Computed values

At the DFT-r2SCAN level, BaCr$_2$As$_2$ (space group I4/mmm) shows a V/N of 22.6 A^3/atom. At the DFT-r2SCAN level, ScRh$_2$Sn$_2$ (space group P4/nmm) shows a V/N of 20.0 A^3/atom.